Simulation summary

According to DFT (r2SCAN), wz-AlN:Mg,Ti with 16.7% Mg and 16.7% Ti as percentages of all cation sites ((0001) film at +2% biaxial strain, one quasi-random Al32Mg8Ti8N48 cell) (remark: the same calculation in HSE06 missed its lab check) has a theoretical electronic band gap (counting any defect levels) of 1.80 eV.
At the DFT (LDA) level, polar orthorhombic (Pca21) Hf0.5Zr0.5O2 with La on 6.25% of the cation sites and compensating vacancies on 1.56% of the O sites ((001) film at -1% biaxial strain, one quasi-random Hf15Zr15La2O63 cell) (remark: not checked against measurements) shows a theoretical electronic band gap (counting any defect levels) of 3.48 eV.
According to DFT (PBEsol), HfO2 in the tetragonal P42/nmc phase with 3.12% silicon substitution on the cation sublattice (stress-free, one quasi-random Hf31SiO64 cell) (remark: not checked against measurements) has a theoretical electronic band gap (counting any defect levels) of 4.49 eV.
At the hybrid DFT (HSE06) level, tetragonal (P42/nmc) ZrO2 with Gd on 6.25% of the cation sites and compensating vacancies on 1.56% of the O sites (stress-free, one quasi-random Zr30Gd2O63 cell) (remark: not checked against measurements; 4f levels left out) shows a theoretical electronic band gap (counting any defect levels) of 5.68 eV.